{"compound": "prereaction complex for the ligand exchange Nb(CH3)2Cl3(g) + Al(CH3)3(g) → Nb(CH3)3Cl2(g) + Al(CH3)2Cl(g)", "system": "singlet state", "method": "r²SCAN-D4//ωB97X-D3(BJ)", "remark": "not checked against measurements", "ΔH_298 with respect to the isolated reactants [kJ/mol]": -30.5}
{"compound": "4H-SiC", "space_group": "P63mc", "system": "substitutional beryllium on the silicon site next to substitutional titanium on the silicon site (Be_Si–Ti_Si), energetically preferred configuration in each charge state", "method": "HSE06", "remark": "not checked against measurements", "minimum eigenvalue of the elastic dipole tensor P(q = -2), electron chemical potential at the VBM (positive for a defect that expands the host) [eV]": 4.4, "middle eigenvalue of the elastic dipole tensor, charge state -2, EF at the valence band maximum (positive for lattice expansion) [eV]": 7.1, "largest principal value of the elastic dipole tensor in charge state -2 with the Fermi level at the VBM (positive for lattice expansion) [eV]": 7.3}
{"compound": "amorphous HfO2 with 6.7 F per nm²", "system": "surface Hf atom (bonded to 5 F and O, and to O of the adsorbate; 1.8 Å below the adsorbate-free surface's top heavy atom) beside intact adsorbed H2O2, coverage 0.84 per nm²", "method": "r²SCAN on r²SCAN+rVV10 geometries", "remark": "one small patch, and a learned potential made the glass; the surface is metastable, as it has a lower form; a bond of the surface opens", "atoms-in-molecules (AIM) charge on Hf in the ground state [e]": 2.75, "Q_Bader of Hf (final state, incl. core-hole charge) [e]": 2.95}
{"compound": "OOH on (CH3)3CN-precovered Mo(110) (2.9 (CH3)3CN/nm²)", "system": "slab area 1.75 × 10⁻¹⁴ cm² per cell", "method": "RPBE//rev-vdW-DF2", "remark": "the same calculation in rev-vdW-DF2 missed its lab check on clean surfaces; an adsorbed state may be short-lived; only a state on top of the layer, and a chemisorbed one may have been missed", "ΔEf [H2O(g)/H2(g) reference] [eV]": 4.74}
{"compound": "GaN(10-10) (clean surface)", "system": "F atom (bonded to W, and to Ga of the surface; F-W 2.17 Å, F-surface Ga 1.92 Å) of intact adsorbed WF6, surface coverage 1.01 nm⁻²", "method": "PBEsol ΔSCF on r²SCAN+rVV10 geometries", "remark": "not checked against measurements; partly dissociated, with a bond stretched by over 18%", "F 1s BE shift (reference: F attached to W in WF6 vapor) [eV]": -3.33}
{"compound": "hydrogen-terminated Si(111) surface", "system": "reaction Si3H8(g) + H* → Si2H5* + SiH4(g) (exchange with a surface group; the molecule's Si atom gives one of its own H atoms to the leaving group, and takes the surface's) at a surface Si atom, simulation box cross-sectional area: 1.15 nm2", "method": "transition-state theory on HSE06-D3(BJ)//r²SCAN+rVV10", "remark": "not checked against measurements", "log10 of the barrier-crossing rate in s⁻¹ per vacant site from the gas phase at 400 °C and 1 Torr": -8.0, "log10 of the barrier-crossing rate in s⁻¹ per vacant site from the gas phase at 600 °C and 1 Torr": -5.8, "log10 of the barrier-crossing rate in s⁻¹ per vacant site from the gas phase at 800 °C and 1 Torr": -4.3, "log10 of the barrier-crossing rate in s⁻¹ per vacant site from the gas phase at 1000 °C and 1 Torr": -3.3, "base-10 logarithm of the forward reaction rate constant (s⁻¹) from the adsorbed complex at 400 °C": -0.2, "base-10 logarithm of the forward reaction rate constant (s⁻¹) from the adsorbed complex at 600 °C": 2.6}
{"compound": "TiSi", "space_group": "Pnma", "system": "FeB-type structure, axes b < c < a", "method": "r2SCAN", "Bader charge of Si on the site with 2 Si and 7 Ti neighbors [e]": -1.22, "q_Bader(Ti), 7-fold Si-coordinated site [e]": 1.22}
{"compound": "non-crystalline In-Ga oxide of metal composition In:Ga = 1:5", "system": "H atom (of a hydroxyl; nearest O at 0.977 and 1.95 Å; its O has Ga at 1.90 Å (which has 4 O), Ga at 2.06 Å (5 O)) at interstitial H (charge +1; as a hydroxyl; nearest metals Ga at 2.4 Å, Ga at 2.6 Å, Ga at 2.9 Å, Ga at 2.9 Å and In at 3.1 Å)", "method": "LAK on r²SCAN geometries", "remark": "such values missed their lab check, which had only other elements; a learned potential made the glass; includes a lasting rearrangement of the glass", "²H quadrupolar coupling constant (C_Q) [MHz]": 0.257, "EFG asymmetry parameter η": 0.05}
{"compound": "(Si, Ti) co-doped monoclinic ZrO2 (P21/c) with 6.25% Si and 6.25% Ti on the cation sites", "system": "cell and ions relaxed to zero stress, single Zr28Si2Ti2O64 SQS cell", "method": "r²SCAN+rVV10", "remark": "the monoclinic phase is strongly distorted", "mean bond length at Ti sites [Å]": 1.949}
{"compound": "amorphous In-Ga-Zn oxide (In:Ga:Zn = 3:2:1)", "system": "Ga atom (bonded to 5 O; 3.99 Å from the defect) at interstitial H (charge -1; as a hydroxyl; nearest metals Ga at 2.6 Å, In at 2.7 Å, In at 2.8 Å, In at 3.0 Å and In at 3.4 Å)", "method": "r2SCAN", "remark": "such values missed their lab check; a learned potential made the glass; it may ionize in a larger cell; metals trap two of the electrons, and in HSE06 such forms are almost never as stable as charge +1", "nuclear quadrupole coupling constant C_Q of ⁷¹Ga [MHz]": -10.9, "EFG asymmetry parameter η": 0.28}
{"compound": "non-crystalline In-Ga oxide of metal composition In:Ga = 3:1", "system": "In atom (bonded to 5 O; 3.56 Å from the defect) at an O vacancy holding two H (charge +2; as one H on metal and a hydroxyl; the missing O was bonded to 3 In and 1 Ga; nearest metals In at 2.1 Å, Ga at 2.2 Å, In at 2.2 Å, In at 2.5 Å and In at 3.4 Å)", "method": "LAK on r²SCAN geometries", "remark": "such values missed their lab check, which had only other elements; a learned potential made the glass", "QCC C_Q for In-115 [MHz]": -273}
{"compound": "wurtzite AlN", "space_group": "P63mc", "system": "substitutional calcium on the aluminum site next to a nitrogen vacancy (Ca_Al–V_N), M_tot = 0 μ_B at q = +2, M_tot = 1 μ_B at q = +1", "method": "DD-r²SCAN", "charge-state transition level (2+/+) referenced to the VBM [eV]": 1.90, "charge-state transition level (2+/+) under the CBM [eV]": 4.75}
{"compound": "m-ZrO2", "system": "substitutional niobium on the zirconium site next to substitutional yttrium on the zirconium site (Nb_Zr–Y_Zr), charge +1, spin 1/2, about C1 symmetry, nucleus: Zr with 7 O at 2.03 to 2.34 Å, 2.17 Å from the atom with the most spin", "method": "HSE06", "remark": "the isotropic part lacks core polarization", "axial hyperfine parameter b of ⁹¹Zr (defined by A∥ = a + 2b) [MHz]": 0.62}
{"compound": "Bi4 on S-deficient monolayer MoS2 (freestanding, one S vacancy per 16 top S sites)", "system": "most favorable adsorption geometry found, cluster unreacted with the surface", "method": "rev-vdW-DF2", "remark": "the same calculation in r2SCAN+rVV10 missed its lab check; each separated part has a vacancy of its own", "binding energy per atom relative to isolated adatoms (positive = bound) [eV]": -0.59, "detachment energy of one atom to an isolated adatom [eV]": 0.08, "fragmentation energy into adsorbed clusters of 2 and 2 atoms [eV]": 1.24}
{"compound": "Langmuir–Hinshelwood step TaF5* + Al* → TaF4* + AlF* on Al-precovered (17.2 Al per nm²), Al-terminated Al3Ta(110)", "system": "slab area 1.4 × 10⁻¹⁴ cm² per cell", "method": "harmonic transition-state theory on optB88-vdW//rev-vdW-DF2", "remark": "the same calculation in rev-vdW-DF2 missed its lab check on clean surfaces' barriers; the barrier may be too low, as DFT didn't follow the whole path; a lower minimum lies just before the saddle; DFT didn't follow the whole path; may be too fast, as any rise to the separated fragments isn't counted", "log10 k_fwd (s⁻¹ per site, unit coverages) at 200 °C": 8.8, "log10 k_fwd (s⁻¹ per site, unit coverages) at 300 °C": 9.3, "log10 k_fwd (s⁻¹ per site, unit coverages) at 400 °C": 9.7}
{"compound": "clean rutile TiO2(110) slab", "system": "ordered monolayer of the carboxylic acid C12H22O2 (R-COOH → RCOO* + H*, R = undec-10-enyl, H* on a surface anion)", "method": "optB88-vdW on rev-vdW-DF2 geometries", "remark": "not checked against measurements; sensitive to the slab's thickness; a small difference, which magnifies errors; at one density or more, protons moved, so the layer isn't quite the equation's product", "incremental reaction energy per added molecule (2.61 → 3.49 nm⁻², negative if exothermic) [eV]": -2.7}